When an ordered monolayer of the phosphonic acid C8H19O3P (R-PO(OH)2 → RPO3* + H2, R = octyl) on clean molybdenum (110) surface (1-molecule cell, 4.77 molecules/nm²) is calculated with BEEF-vdW on rev-vdW-DF2 geometries (remark: not checked against measurements), the reaction energy per molecule (from the uncoated surface and the gas, negative if favourable) is -3.19 eV and the work function of the uncoated surface is 4.79 eV.